DFT results

monoclinic MgZnGe2O6 (C2/c) was studied in DFT (PBEsol), where its atomic volume equals 11.1 Å³ per atom.
rhombohedral Al5AsSb4 (R3m) was studied in r2SCAN meta-GGA, where its atomic volume equals 28.2 Å³ per atom.